Calculated properties

1. RaAs2O6 in P-31m, +2.4% uniaxial strain along [1-100]: SOGGA energy relative to the unstrained cell 4.145 meV/atom, uniaxial stress, positive in tension 4.125 GPa
2. Co₂Pd₃Ni₃ in Pmmm: SevenNet-l3i5 (machine-learned potential) (remark: without LO-TO splitting) top optical phonon 260 cm-1